First-principles data

With r2SCAN meta-GGA, we obtain for monoclinic Au$_3$AlRh$_2$S$_6$ [#12] an average distance from Rh to its 6 nearest neighbors of 2.367 Å and an average distance from Al to its 6 nearest neighbors of 2.395 Å.